First-principles data

Calculations on orthorhombic V<sub>3</sub>RuCo<sub>2</sub>Si<sub>3</sub> [Imm2, #44] with PBEsol yield an electronic DOS in a window of about ±0.2 eV centered on the Fermi energy of 0.521 states/eV per atom.

Calculations on the tetragonal AuSn<sub>2</sub> (001) surface [I4/mmm, #139] (t<sub>film</sub> = 19.4 Å) with WC yield an electronic DOS in a window of about ±0.2 eV centered on the Fermi energy of 0.383 states/eV per atom.

Calculations on AlZr [P-6m2] with r2SCAN yield an electronic DOS in a window of about ±0.2 eV centered on the Fermi energy of 1.082 states/eV per atom and an average Fermi velocity of 3.643 10⁵ m/s.

With WC, we obtain for the rhombohedral GeSb<sub>2</sub>Te<sub>4</sub> (10-11) surface [R-3m, #166] (t<sub>film</sub> = 11.0 Å) (remark: doubtful) an electronic DOS in a window of about ±0.2 eV centered on the Fermi energy of 0.208 states/eV per atom.

Calculations on orthorhombic Sc<sub>2</sub>AlAs<sub>3</sub> [Immm, #71] with LDA yield an electronic DOS in a window of about ±0.2 eV centered on the Fermi energy of 0.180 states/eV per atom.

With r2SCAN, we obtain for the (100) surface of LaNi2P2 [I4/mmm] (6.0 Å film) an electronic DOS in a window of about ±0.2 eV centered on the Fermi energy of 0.773 states/eV per atom.

With PBE, we obtain for the rhombohedral TiTaCAl (11-20) surface [R3m, #160] (t<sub>film</sub> = 9.2 Å) an electronic DOS in a window of about ±0.2 eV centered on the Fermi energy of 0.513 states/eV per atom.

Calculations on trigonal Ga<sub>2</sub>CO [P3m1, #156] with r2SCAN yield an electronic DOS in a window of about ±0.2 eV centered on the Fermi energy of 0.111 states/eV per atom.

Calculations on orthorhombic HfZrWN<sub>3</sub> [Imm2, #44] with PBE yield an electronic DOS in a window of about ±0.2 eV centered on the Fermi energy of 0.286 states/eV per atom.

With RPBE, we obtain for the cubic Mg<sub>2</sub>AuCd (110) surface [Fm-3m, #225] (t<sub>film</sub> = 7.1 Å) an electronic DOS in a window of about ±0.2 eV centered on the Fermi energy of 0.381 states/eV per atom.

With WC, we obtain for a (111) film of Rh (about 11 Å thick, with Au for the outermost Rh) an electronic DOS in a window of about ±0.2 eV centered on the Fermi energy of 1.063 states/eV per atom.

Calculations on FeNiB2 [Pmn21] with PBEsol (remark: doubtful) yield an electronic DOS in a window of about ±0.2 eV centered on the Fermi energy of 0.286 states/eV per atom.

Calculations on trigonal ZrTi<sub>2</sub>C<sub>3</sub> [P-3m1, #164] with r2SCAN yield an electronic DOS in a window of about ±0.2 eV centered on the Fermi energy of 0.133 states/eV per atom.

With PBEsol, we obtain for the hexagonal NbCrGe (10-10) surface [P-62m, #189] (t<sub>film</sub> = 11.6 Å) (remark: doubtful) an electronic DOS in a window of about ±0.2 eV centered on the Fermi energy of 0.823 states/eV per atom.

Calculations on the B2 CoTi (110) surface [Pm-3m, #221] (t<sub>film</sub> = 8.4 Å) with PBE (remark: doubtful) yield an electronic DOS in a window of about ±0.2 eV centered on the Fermi energy of 0.836 states/eV per atom and a spin polarization P close to the Fermi level of 18.64 %.

Calculations on the MoPt2-type VPt<sub>2</sub> (001) surface (t<sub>film</sub> = 16.8 Å) with PBEsol yield an electronic DOS in a window of about ±0.2 eV centered on the Fermi energy of 1.002 states/eV per atom.

Calculations on a free-standing 2D crystal of monoclinic HfNbSe<sub>4</sub> [P2/m, #10] (layer count 2) with r2SCAN+rVV10 yield an electronic DOS in a window of about ±0.2 eV centered on the Fermi energy of 0.394 states/eV per atom.

Calculations on the rhombohedral WSiC<sub>2</sub> (11-20) surface [R3m, #160] (t<sub>film</sub> = 4.6 Å) with PBEsol yield an electronic DOS in a window of about ±0.2 eV centered on the Fermi energy of 0.441 states/eV per atom.

Calculations on the (100) surface of PtNiSi [I-4m2] (7.8 Å film) with r2SCAN yield an electronic DOS in a window of about ±0.2 eV centered on the Fermi energy of 0.482 states/eV per atom.

With PBEsol, we obtain for hexagonal BaTaS<sub>3</sub> [P6<sub>3</sub>/mmc, #194] an electronic DOS in a window of about ±0.2 eV centered on the Fermi energy of 0.260 states/eV per atom.

With PBE, we obtain for the (10-10) surface of Pd3PtTe4 [P-3m1] (3.6 Å film) (remark: doubtful) an electronic DOS in a window of about ±0.2 eV centered on the Fermi energy of 0.437 states/eV per atom.

Calculations on the (100) surface of NiCu5 [C2/m] (8.2 Å film) with PBEsol yield an electronic DOS in a window of about ±0.2 eV centered on the Fermi energy of 0.454 states/eV per atom.

With PBEsol, we obtain for monoclinic CoCu [C2/m, #12] an electronic DOS in a window of about ±0.2 eV centered on the Fermi energy of 0.953 states/eV per atom, a spin polarization P close to the Fermi level of -62.55 % and a highest spin moment of any atom of 1.616 μB.

With PBE, we obtain for orthorhombic Nb<sub>2</sub>W [Fmmm, #69] an electronic DOS in a window of about ±0.2 eV centered on the Fermi energy of 0.893 states/eV per atom and an average Fermi velocity of 5.741 10⁵ m/s.

Calculations on the orthorhombic AuGa (001) surface [Pnma, #62] (t<sub>film</sub> = 12.9 Å) with PBEsol yield an electronic DOS in a window of about ±0.2 eV centered on the Fermi energy of 0.336 states/eV per atom.

Calculations on the (110) surface of Ti2CN [P4/mmm] (8.6 Å film) with PBEsol yield an electronic DOS in a window of about ±0.2 eV centered on the Fermi energy of 0.270 states/eV per atom.

Calculations on the CrB-type ScSi (100) surface (t<sub>film</sub> = 7.9 Å) with optB88-vdW yield an electronic DOS in a window of about ±0.2 eV centered on the Fermi energy of 0.956 states/eV per atom.

Calculations on the epsilon-Ti<sub>2</sub>N (100) surface (t<sub>film</sub> = 9.9 Å) with PBE yield an electronic DOS in a window of about ±0.2 eV centered on the Fermi energy of 1.064 states/eV per atom.

Calculations on a free-standing 2D crystal of monoclinic MoReS<sub>3</sub>Se [Pm, #6] (layer count 2) with rVV10 yield an electronic DOS in a window of about ±0.2 eV centered on the Fermi energy of 0.540 states/eV per atom.

Calculations on the tetragonal MgSc<sub>2</sub>Ga<sub>2</sub> (100) surface [P4/mbm, #127] (t<sub>film</sub> = 10.8 Å) with r2SCAN yield an electronic DOS in a window of about ±0.2 eV centered on the Fermi energy of 0.821 states/eV per atom.

With PBE, we obtain for the (0001) surface of D019 MoCo3 [P63/mmc] (6.1 Å film) an electronic DOS in a window of about ±0.2 eV centered on the Fermi energy of 1.031 states/eV per atom, a spin polarization P close to the Fermi level of -44.04 % and a highest spin moment of any atom of 0.881 μB.

With revPBE, we obtain for a sheet of LaI2 [I4/mmm] (2 layers) an electronic DOS in a window of about ±0.2 eV centered on the Fermi energy of 0.317 states/eV per atom.